DFT results

When a single Ni adatom at an A step (with a square microfacet) of Ag(111) is calculated with r2SCAN+rVV10 (remark: functionals disagree on its spin), the d<sub>NN</sub>(Ag) at the step foot is 2.53 Å, the Bader charge at the step's foot is 0.13 e and the absolute value of the Hirshfeld magnetic moment at the step's foot is 1.02 μ_B.